Calculated properties

Ba2TiO4 in the Ruddlesden-Popper structure, (001) film at 0% biaxial strain, space group Fmm2 by PBEsol (remark: not checked against measurements) → lowest zone-center optical phonon frequency of the 28-atom cell without LO-TO splitting 48 cm^-1, Gamma-point frequency of the top optical branch (28-atom cell, nonanalytic term omitted) 728 cm^-1
amorphous In-Ga-Zn oxide (In:Ga:Zn = 2:1:1), O atom (bonded to 2 In and 2 Zn at 2.02 to 2.15 Å), defect-free, quenched sample 5 by HSE06 on r²SCAN geometries (remark: such values missed their lab check; a learned potential made the glass) → electric quadrupole coupling constant C_Q of the O-17 nucleus 1.79 MHz
amorphous mixed oxide of indium, gallium and zinc in the atomic proportions 1:3:2, O atom (bonded to 1 Ga and 2 Zn; 3.01 Å from the defect) at an O vacancy holding one H (charge -1; as H on metal; the missing O was bonded to 1 In, 1 Ga and 1 Zn; nearest metals Zn at 1.8 Å, In at 2.3 Å, Ga at 2.8 Å, Zn at 3.2 Å and Ga at 3.5 Å) by HSE06 on r²SCAN geometries (remark: such values missed their lab check; a learned potential made the glass; metals trap two of the electrons, and in HSE06 such forms are almost never as stable as charge +1; includes a lasting rearrangement of the glass) → electric quadrupole coupling constant C_Q of the O-17 nucleus 4.49 MHz
La,Nb-codoped polar orthorhombic ZrO2 (Pca2₁) with 6.25% La and 6.25% Nb on the cation sites, (001) film at -2% biaxial strain, one quasi-random Zr28La2Nb2O64 cell, single domain, axis 1 the long one and 3 along the polarization as counted from fluorite by LDA (remark: not checked against measurements) → elastic stiffness C11 426 GPa, elastic stiffness C22 393 GPa, elastic stiffness C33 395 GPa, elastic stiffness C23 158 GPa, elastic stiffness C13 155 GPa, elastic stiffness C12 201 GPa
a shorted capacitor of polar (Pca21) Hf0.5Zr0.5O2 (001) between W(110) electrodes, 8 cation planes thick, ordered alloy, bcc W strained to fit the film, abrupt single-domain model, polarization counted from cubic fluorite, with 1/2 F added for each outermost cation at its top interface, at the top electrode by PBEsol on r²SCAN+rVV10 geometries (remark: the same calculation in r2SCAN+rVV10 missed its lab check; includes any change in the interface's bonding) → electron barrier with polarization pointing away from the electrode minus that with it pointing toward the electrode -0.47 eV
amorphous mixed oxide of indium, gallium and zinc in the atomic proportions 4:2:3, Zn atom (bonded to 4 O; 3.44 Å from the defect) at interstitial H (charge +1; as a hydroxyl; nearest metals Zn at 2.5 Å, In at 2.6 Å, In at 2.9 Å, In at 3.1 Å and Ga at 3.2 Å) by r2SCAN (remark: such values missed their lab check; a learned potential made the glass) → zinc-67 quadrupolar coupling C_Q -14.7 MHz, η_Q 0.84
reaction SiI* → I* + Si* on Si/Ti-terminated C54-TiSi2(131) (axes a < b < c) by harmonic transition-state theory on rev-vdW-DF2 (remark: this method missed its lab check on barriers; the surface itself rearranges) → log10 of the forward rate coefficient in s⁻¹ at 200 °C 10.3, log10 of the forward rate coefficient in s⁻¹ at 300 °C 10.8, log10 of the forward rate coefficient in s⁻¹ at 400 °C 11.1
vanadium on W's site beside a vacancy of Se in free-standing monolayer 2H-WSe2 by HSE06 (remark: a hybrid suits the metal reservoir poorly; not checked against measurements) → formation energy when neutral (from bcc V, bcc W and solid Se) 2.61 eV
amorphous SiO2 with 4.1 Si-CH3 per nm², Zr atom (in a molecule with no bond to the surface; bonded to 3 N and 5 C) of intact adsorbed ZrCp(NMe2)3, coverage 0.69 per nm² by r²SCAN ΔSCF on r²SCAN+rVV10 geometries (remark: not checked against measurements; one small patch, and a learned potential made the glass; less sure for a transition metal in a compound) → core-level Zr 3d5/2 binding-energy shift (relative to Zr bonded to 3 N and 5 C in gaseous ZrCp(NMe2)3) -0.68 eV, initial-state part of the Zr 3d5/2 shift (relative to Zr bonded to 3 N and 5 C in gaseous ZrCp(NMe2)3) -0.09 eV, final-state (screening) part of the Zr 3d5/2 shift (relative to Zr bonded to 3 N and 5 C in gaseous ZrCp(NMe2)3) -0.59 eV
one iridium atom on an unsupported 1T-phase TiS2 monolayer with one sulfur vacancy on the upper side, where it lands from below by r²SCAN+rVV10 (remark: the spin state depends on the k-mesh) → Hirshfeld spin moment of Ir 0.00 μB, net magnetic moment (spin) 0 μB
Ir(111) surface with a 1/4 ML (2×2) oxygen overlayer in fcc hollow sites, P atom (bonded to 3 H, and to Ir of the surface) of intact adsorbed PH3, coverage 0.98 per nm² by RPBE ΔSCF on r²SCAN+rVV10 geometries (remark: its lab check passed, but had no case like this; at best metastable, as a reacted form is lower) → phosphorus 2p3/2 electron binding energy below the Fermi level after calibration against a single experimental peak 130.70 eV
amorphous InGaZnO4 with a low mass density of 5.53 g cm⁻³, O atom (of those within 4 Å) whose 1s level changes most at an O vacancy holding one H (charge -1; with two electrons trapped on metals) by LAK on r²SCAN geometries (remark: such values missed their lab check; a learned potential made the glass; some sites may ionize in a larger cell; some sites aren't minima in HSE06; some sites include a lasting rearrangement of the glass; most sites are probably less stable than at charge +1) → absolute value of C_Q(¹⁷O), averaged over 24 sites 3.77 MHz, ¹⁷O NMR quadrupolar coupling magnitude abs(C_Q), lowest of 24 sites 1.63 MHz, unsigned ¹⁷O QCC (C_Q), max. over 24 sites 5.70 MHz, SD (1σ) of abs(C_Q) for ¹⁷O over 24 sites 1.35 MHz, absolute value of C_Q(¹⁷O), averaged over the 3 sites with 2 In + 1 Ga coordination 4.44 MHz, size of the quadrupole coupling C_Q of ¹⁷O (mean over the 6 sites where it's bonded to 1 In, 1 Ga and 1 Zn) 4.43 MHz
aqueous-phase deprotonation step [MnO2(OH)2] → [MnO3(OH)]⁻ + H⁺ by ωB97M-V/SMD//B3LYP-D4 with no outer waters and a literature proton hydration energy (remark: this method missed its lab check; the method's mean absolute error on like measurements is 4.1 log units) → pK_a at 25 °C -2.1, standard Gibbs free energy of reaction at 25 °C -12.1 kJ/mol
third intermediate in the aqueous oxidation of the Ge-Te bond of GeH2(OH)-TeGeH3 (a cluster model of GeTe) by H2O2, 3 further explicit waters, etchant at 1 mol/L, multistep oxidation; at this point: with the bond whole after the oxidant has split by ωB97M-V/SMD//B3LYP-D4 → Ge-Te Wiberg bond order (bond to the leaving group) 0.75, intrinsic atomic orbital (IAO) charge on the Ge center 0.81 e, partial charge on the leaving tellurium from intrinsic atomic orbital analysis 0.83 e
gaseous SiOBr2, name: dibromooxosilicon by binary-encounter-Bethe (BEB) theory on Hartree-Fock orbitals with an ωB97M-V threshold (remark: not checked against measurements) → k_ion (Maxwellian electrons, k_BT = 2 eV) 1.7e-16 m³/s, k_ion (Maxwellian electrons, k_BT = 3 eV) 1.7e-15 m³/s, k_ion (Maxwellian electrons, k_BT = 5 eV) 1.3e-14 m³/s, k_ion (Maxwellian electrons, k_BT = 10 eV) 7.4e-14 m³/s
amorphous indium zinc oxide with an atomic In:Zn ratio of 1:1, O atom (bonded to 1 In and 3 Zn; 3.08 Å from the defect) at an O vacancy holding one H (charge +1; as H on metal; the missing O was bonded to 3 In and 1 Zn; nearest metals Zn at 1.9 Å, In at 2.2 Å, In at 2.6 Å, In at 2.7 Å and Zn at 2.7 Å) by HSE06 on r²SCAN geometries (remark: such values missed their lab check; a learned potential made the glass) → electric quadrupole coupling constant C_Q of the O-17 nucleus -1.44 MHz
Al(CH3)2Cp adsorbed on Al/Rh-terminated RhAl(110) by r²SCAN+rVV10//rev-vdW-DF2 (remark: the same calculation in rev-vdW-DF2 missed its lab check on binding energies) → Gibbs adsorption energy within the harmonic approximation at 200 °C and 10 Pa -1.23 eV, Gibbs adsorption energy within the harmonic approximation at 300 °C and 10 Pa -0.90 eV, Gibbs adsorption energy within the harmonic approximation at 400 °C and 10 Pa -0.57 eV
surface reaction Al(N(CH3)2)3Cl(ads) → Al(N(CH3)2)2Cl(ads) + N(CH3)2(ads) on NiAl(110) with mixed Al/Ni termination by RPBE//rev-vdW-DF2 → forward barrier E_a,fwd, referenced to the adsorbed reactant 0.20 eV
RuAl (space group Pm-3m), P migration by the interstitial mechanism, under 1 bar of P2, as if the solution stayed dilute and no compound formed by r²SCAN+rVV10 + harmonic transition-state theory on rescaled r²SCAN geometries and vibrations (remark: not checked against measurements) → log₁₀[Φ/(atoms m⁻¹ s⁻¹)] at 100 °C -11.0, log₁₀[Φ/(atoms m⁻¹ s⁻¹)] at 400 °C 1.7, log₁₀[Φ/(atoms m⁻¹ s⁻¹)] at 800 °C 7.6
layered hexagonal GaN alloyed with Y (16.7% of the cation sublattice), flat layers imposed, clamped to the wurtzite phase's (0001) plane at -2% biaxial strain, one quasi-random Ga40Y8N48 cell by r²SCAN+rVV10 (remark: not checked against measurements) → energy relative to the wurtzite film 528.1 meV per formula unit
reaction Mo((CH3)3CN)(N(CH3)2)* → Mo((CH3)3CN)* + N(CH3)2* on Si-terminated hexagonal MoSi2(10-11) by rev-vdW-DF2 (remark: this method missed its lab check; the surface itself rearranges; no saddle, and the path may rise further) → top of the proposed energy profile, referenced to the adsorbed reactant 0.66 eV
wurtzite AlN containing 4.17 at.% chromium relative to total cations, stress-free, one quasi-random Al46Cr2N48 cell, uniform polarization reversal through the layered hexagonal structure by LDA (remark: not checked against measurements) → ferroelectric switching barrier 161.1 meV per formula unit, energy of the switched state relative to the initial state, with the dopant sites unchanged 0.0 meV per formula unit
[Pd(H2O)4]^2+ + C6H5N3 <=> [Pd(C6H5N3)(H2O)3]^2+ + H2O (aqueous), ligand, in any protonation state: benzotriazole by PBE0-D3(BJ)/SMD//B3LYP-D4 with 12 explicit outer waters (remark: the same calculation in ωB97M-V/SMD missed its lab check; the method's mean absolute error on like measurements is 2.2 log units; a structure keeps a stray imaginary mode) → log₁₀ K_bind (25 °C) 8.1
aqueous [Ca(OH)2(H2O)6] complex, distorted dodecahedral, singlet by ωB97M-V/SMD//B3LYP-D4 with no outer waters → IAO net charge q(Ca) 1.77 e, mean IAO charge of the aqua ligands -0.05 e, ⟨q_IAO⟩ of the OH ligands -0.73 e, IAO charge on the most positive H 0.426 e
trisilylamine adsorbed on hydroxylated wurtzite ZnO(10-10), with 3.0 terminal OH, 3.0 bridging OH and 3.0 H2O per nm², coverage 0.75 per nm², reacted: split into Si3NOH9 (with OH from the surface, unbound) and H (on Zn), 1 Si-H bond opened by rev-vdW-DF2//r²SCAN+rVV10 (remark: not checked against measurements; other products may be lower) → adsorption energy of the reacted state relative to the gas-phase molecule (negative if exothermic) -0.88 eV
H-containing amorphous SiBCN (8 at.% H, simulated as Si28B24N54C8H10), reaction B-C + NH3 → B-NH2 + H-C of one molecule with one B-C bond, at one 1.62 Å bond picked as typical, with the attacked B bonded to 2 N and 1 C, and the leaving C to 3 B and 1 Si at angles of 104°, 113° and 133° to the bond by r²SCAN+rVV10 (remark: this method missed its lab check on reaction energies; the glass is a bond-switching model; this glass's gap and easiest reactions may be those of defects) → net reaction energy E_rxn (reference: molecule in vacuum and empty glass matrix, negative values favorable) -0.62 eV
MIM capacitor stack with an amorphous Ta2O5 dielectric and TiN(001) electrodes, interface 1 by r2SCAN (remark: one small model of the interface; the same calculation in HSE06 failed its lab check) → conduction band offset between the metal Fermi level and the oxide, E_CBM − E_F 0.38 eV
Mo in place of one Sc atom 4.8 Å below the Sc-terminated ScSi(010) surface, axes c < a < b by rev-vdW-DF2 (remark: this method missed its lab check on pure metals; run without spin, though it may be magnetic) → E_sub (Mo replacing Sc, solid Mo and Sc as references) 1.51 eV
free-standing (111) slab of polar orthorhombic (Pca21) ZrO2 with 4 cation layers, polar axis c, with 4 H2O taken up on each face and 1 × (H⁺ taken off on the positive face and H⁺ added on the negative face) per 46 Å² cell by r²SCAN+rVV10 (remark: not checked against measurements) → polar displacement at the film centre normalised to bulk, projected on the bulk polarisation direction 110 %, magnitude of the in-plane relative cation–anion displacement in the middle of the slab 0.257 Å, cation off-centring towards the positive face, measured relative to the anions at the film centre 0.187 Å
a-In2O3, In atom (neighbours O at 2.07, 2.12, 2.17, 2.19 and 2.20 Å; nearest metal In at 3.19 Å; 3.43 Å from the defect) at an O vacancy (charge +1; the missing O was bonded to 4 In; nearest metals In at 2.0 Å, In at 2.2 Å, In at 2.3 Å, In at 2.7 Å and In at 3.4 Å) by HSE06 on r²SCAN geometries (remark: not checked against measurements; a learned potential made the glass; it may ionize in a larger cell; this method's Ga and In couplings were 30 to 70% too small in two measured radicals; the isotropic part lacks core polarization; this form is never the stable one in HSE06) → A_iso(¹¹⁵In) 128 MHz, principal value of A(¹¹⁵In) with the smallest magnitude 127 MHz, principal hyperfine parameter A_ii of ¹¹⁵In (second largest in magnitude) 128 MHz, ¹¹⁵In A-tensor principal value (largest by absolute value) 130 MHz
clean W(110), reaction Hf(NMe2)4 → C8H23HfN4* + H* (by C-H scission; Hf(NMe2)4 = tetrakis(dimethylamido)hafnium) at a full inhibitor layer of thiophene (bound by thiophene → C4H4S*; 2.7 per nm²), 1.48 nm² cell, gas at 10 Pa by transition-state theory on optB88-vdW//r²SCAN+rVV10 (remark: not checked against measurements; with estimated vibrations) → Arrhenius activation energy at 250 °C, relative to the adsorbed state 0.90 eV, log10 of the surface reaction rate constant relative to the adsorbed state, k in s⁻¹, T = 250 °C -0.1, decadic logarithm of the reverse reaction rate constant, k in s⁻¹, at 250 °C 8.9, log10 γ (γ = reaction probability per collision) at 250 °C -9.4
the reaction CH2NH* → CHNH* + H* on Ni-terminated δ-Ni2Si(100) (axes b < a < c) by RPBE//rev-vdW-DF2 → forward barrier E_a,fwd, referenced to the adsorbed reactant 0.45 eV, energy of the activated complex relative to the reactant in the gas phase -0.36 eV